Calculated properties

[HSE06] (110) TiPt surface [P4/mmm, No. 123], slab thickness = 5.9 Å: calculated band gap = 0.0 eV
[PBEsol] ScPdAu4, (010)-oriented film, thickness t ≈ 9 Å (ordered-cell indices): work function = 5.0 eV
[r²SCAN] Cs4NiAs2 [R-3m, No. 166], neutral Cs vacancy (V_Cs) (4-fold site), 28-atom supercell, elemental reference states: defect formation energy = 1.7 eV
[LDA] Pt2B [Fddd, No. 70], neutral Pt vacancy (V_Pt), 24-site supercell, μ_B at the B-rich limit (remark: doubtful: it includes the strain energy of another functional's geometry): defect formation energy = 1.7 eV